DFT results

Formula & Space group & System & experiment & Method & Result \\
\hline
F6InPt & C2/m, No. 12 & zinc at the indium position (Zn_In), 1 out of 4 & - & rVV10 & length of lattice vector a 5.347 angstrom; unit cell dimension b 8.239 angstrom; unit cell dimension c 5.274 angstrom; avg. dopant–NN distance (6 neighbors) 2.078 angstrom; volume change per atom -2.894 % \\
CaPtAuAl2 & P4/nmm & - & - & r2SCAN meta-GGA & length of lattice vector a 4.318 angstrom; unit cell dimension c 10.42 angstrom \\
N6Nb3Ta2V & P-6m2, No. 187 & lead at the niobium position (Pb_Nb) (site 2 of 2), 1 out of 12 & - & r2SCAN meta-GGA & length of lattice vector a 2.954 angstrom; unit cell dimension c 16.68 angstrom; avg. dopant–NN distance (6 neighbors) 2.419 angstrom; volume change per atom 1.824 % \\
GeLa2Ni4P3 & P-4m2, No. 115 & antimony at the germanium position (Sb_Ge), 1 out of 4 & - & r2SCAN meta-GGA & length of lattice vector a 4.106 angstrom; unit cell dimension c 9.453 angstrom; avg. dopant–NN distance (4 neighbors) 2.442 angstrom; volume change per atom 1.367 % \\
Al2O4Zn spinel & Fd-3m, No. 227 & niobium at the zinc position (Nb_Zn), 1 out of 8 & - & r2SCAN meta-GGA & length of lattice vector a 8.135 angstrom; avg. dopant–NN distance (4 neighbors) 2.054 angstrom; volume change per atom 2.042 % \\
Pd8InGa2 & Immm & Zn substituting for Pd (next to 2 Ga, 2 In and 7 Pd), 1 in 24 & - & r2SCAN meta-GGA & length of lattice vector a 4.077 angstrom; unit cell dimension b 6.928 angstrom; unit cell dimension c 12.05 angstrom; avg. dopant–NN distance (11 neighbors) 2.759 angstrom; volume change per atom -0.354 % \\
PbSe2 & I4/mcm, No. 140 & lutetium at the lead position (Lu_Pb), 1 out of 8 & - & GGA-PBEsol & length of lattice vector a 6.368 angstrom; unit cell dimension c 7.601 angstrom; avg. dopant–NN distance (8 neighbors) 2.926 angstrom; volume change per atom -1.907 % \\
Al5As8Ga3 & Pm, No. 6 & silicon at the aluminum position (Si_Al) (site 2 of 5), 1 out of 10 & - & r2SCAN meta-GGA & length of lattice vector a 8.004 angstrom; unit cell dimension b 4.057 angstrom; unit cell dimension c 11.24 angstrom; avg. dopant–NN distance (4 neighbors) 2.417 angstrom; volume change per atom -0.116 % \\
SeTeZn2 & Pmm2, No. 25 & antimony at the selenium position (Sb_Se) (site 2 of 2), 1 out of 6 & - & r2SCAN meta-GGA & length of lattice vector a 4.214 angstrom; unit cell dimension b 12.30 angstrom; unit cell dimension c 6.019 angstrom; avg. dopant–NN distance (4 neighbors) 2.590 angstrom; volume change per atom 1.736 % \\
famatinite (Cu3S4Sb) & - & - & a = 5.38, c = 10.76 Å (famatinite) & r2SCAN meta-GGA & length of lattice vector a 5.372 angstrom; unit cell dimension c 10.74 angstrom \\
IrSi2Y2 & C2/m, No. 12 & - & - & r2SCAN meta-GGA & length of lattice vector a 10.61 angstrom; unit cell dimension b 4.206 angstrom; unit cell dimension c 10.04 angstrom; density ρ 7.221 g cm⁻³; mean nearest-neighbour (NN) spacing 2.631 angstrom; cell angle beta (conventional cell) 119.0 deg \\
AgPS & Pnma, No. 62 & tellurium at the sulfur position (Te_S), 1 out of 8 & - & r2SCAN meta-GGA & length of lattice vector a 12.13 angstrom; unit cell dimension b 3.583 angstrom; unit cell dimension c 5.924 angstrom; ⟨dNN⟩ at the dopant site 2.462 angstrom; volume change per atom 3.106 % \\
MgS4Ta2 & Imm2, No. 44 & antimony at the sulfur position (Sb_S) (4-fold site), 1 out of 20 & - & r2SCAN meta-GGA & length of lattice vector a 3.367 angstrom; unit cell dimension b 13.43 angstrom; unit cell dimension c 5.781 angstrom; avg. dopant–NN distance (4 neighbors) 2.772 angstrom; volume change per atom 1.814 % \\
CuFe4NiPd2 & P4/mmm, No. 123 & - & - & GGA-PBEsol & length of lattice vector a 2.590 angstrom; unit cell dimension c 14.48 angstrom; density ρ 9.547 g cm⁻³; mean nearest-neighbour (NN) spacing 2.528 angstrom; average bond length from Cu to its 12 closest atoms 2.551 angstrom \\
Ca6SeTe5 & C2/m, No. 12 & - & - & r2SCAN meta-GGA & length of lattice vector a 7.741 angstrom; unit cell dimension b 13.40 angstrom; unit cell dimension c 7.736 angstrom; density ρ 4.203 g cm⁻³; mean nearest-neighbour (NN) spacing 3.102 angstrom; cell angle beta (conventional cell) 109.5 deg \\
Hf3P4Ti & P3m1, No. 156 & - & - & r2SCAN meta-GGA & length of lattice vector a 3.630 angstrom; unit cell dimension c 12.18 angstrom; density ρ 8.453 g cm⁻³; mean nearest-neighbour (NN) spacing 2.550 angstrom; minimum nearest-neighbour distance 2.453 angstrom \\